[r2SCAN+rVV10] monoclinic P21/c Hf₀.₅Zr₀.₅O₂, on a (011) polar-phase template at -2% epitaxial strain, in its own energetically favored orientation, one Hf₁₆Zr₁₆O₆₄ quasirandom configuration: mean bond length of Zr = 2.140 Å
[r2SCAN+rVV10] the 180° domain wall on (100) in polar orthorhombic (Pca21) ZrO2, with the tetragonal pattern kept and the polar layers in register, strained across the polar axis by -3% along a and 0% along b: mean bond length of Zr (inside a domain) = 2.146 Å, mean bond length of Zr (at the wall) = 2.144 Å, mean bond length of Zr (at the moving wall's transition state) = 2.151 Å
[r2SCAN+rVV10] ZrO₂ in the polar orthorhombic phase (space group Pca2_1, No. 29) with uncompensated V_O on 3.12% of O sites, Zr₃₂O₆₂ supercell, 0% biaxial strain in the (111) film plane: mean bond length of Zr = 2.143 Å
[r2SCAN+rVV10] oxygen-deficient monoclinic ZrO₂ (P21/c) with Al at a cation fraction of 12.5%, compensating vacancies at 3.12% of the oxygen positions and plane-by-plane dopant filling of contiguous cation planes normal to the polar cell's b axis, Zr₂₈Al₄O₆₂ cell at its equilibrium lattice parameters (remark: the monoclinic phase is strongly distorted): mean bond length of Zr = 2.128 Å